Simulation summary

rev-vdW-DF2 gives a two-dimensional crystal of HfSbS4 (C2/m, No. 12) (1 layer) (remark: doubtful) a work function of 6.18 eV. r2SCAN+rVV10 predicts that the (11-20) surface of Ni3AuInBi (P3m1, No. 156) (4.4 Å film) has a work function of 4.44 eV. r²SCAN gives the (010) surface of CaMg5Sn6 (C2/m, No. 12) (21.5 Å film) a work function of 3.81 eV. HSE06 gives the (001) surface of RuSbAs (P21/c, No. 14) (11.4 Å film) a work function of 4.78 eV. r2SCAN+SOC predicts that the (0001) surface of Ba3Sr3Ca (P63/m, No. 176) (10.3 Å film) has a work function of 2.49 eV. PBEsol predicts that the (11-20) surface of Ca4In3 (R-3) (14.5 Å film) has a work function of 2.98 eV. SCAN+rVV10 gives the (10-10) surface of Zr3C2N (P-3m1, No. 164) (11.4 Å film) a work function of 4.19 eV. r2SCAN+D3(BJ)-ATM gives the (001) surface of MgY2 (Cmcm, No. 63) (13.5 Å film) a work function of 3.45 eV. PBEsol gives the (101) surface of Y3Pd2Al (P4/mmm) (9.9 Å film) a work function of 3.52 eV. r2SCAN+D3(BJ) gives the (010) surface of TaV5C6 (C2/m) (4.4 Å film) a work function of 4.43 eV. LDA predicts that the (101) surface of U2N2Te (I4/mmm, No. 139) (7.3 Å film) has a work function of 2.42 eV. PBEsol gives the (001) surface of Nb2RhAu2 (Immm, No. 71) (14.3 Å film) a work function of 5.08 eV. PBEsol predicts that the (010) surface of Y4ZnGa3 (Imm2, No. 44) (6.4 Å film) has a work function of 3.42 eV. LDA predicts that the (11-20) surface of Ti4AuZnC2 (P-6m2) (7.6 Å film) has a work function of 3.38 eV. HSE06 predicts that the (100) surface of YNi2Al2 (I4/mmm, No. 139) (7.9 Å film) has a work function of 3.93 eV. HSE06 gives the (110) surface of Zr3PdZn2 (P4/mmm) (9.4 Å film) a work function of 4.10 eV. PBEsol predicts that the (010) surface of Ca3Co4Ga2 (C2/m, No. 12) (8.2 Å film) has a work function of 3.46 eV. PBEsol gives the (100) surface of La3Ni2N3P2 (I4/mmm, No. 139) (5.7 Å film) a work function of 2.68 eV. r²SCAN predicts that the (110) surface of WMnFeAl (F-43m, No. 216) (4.1 Å film) (remark: doubtful) has a work function of 4.89 eV. HSE06 gives the (110) surface of AgCu5 (P4/mmm, No. 123) (5.6 Å film) a work function of 4.45 eV. r²SCAN predicts that the (110) surface of Zr4PdAu (P4/mmm, No. 123) (7.0 Å film) has a work function of 3.74 eV. HSEsol predicts that a (110) film of Sc2CoGa (about 9 Å thick, with Ru for the outermost Ga) (remark: doubtful) has a work function of 3.75 eV. r2SCAN+rVV10 predicts that the (11-20) surface of MoMnGaC (P-3m1) (4.4 Å film) has a work function of 4.13 eV. PBEsol predicts that the (010) surface of Ti2CoNiSi2 (Pmc21, No. 26) (13.8 Å film) has a work function of 3.79 eV.